Simulation summary

According to r2SCAN with spin–orbit coupling, C5H12N2O (C2/c, no. 15) has a r2SCAN band gap with spin-orbit coupling of 5.08 eV.
According to r2SCAN with spin–orbit coupling, RhSrRbF6 (Imma, no. 74) has a r2SCAN band gap with spin-orbit coupling of 1.46 eV.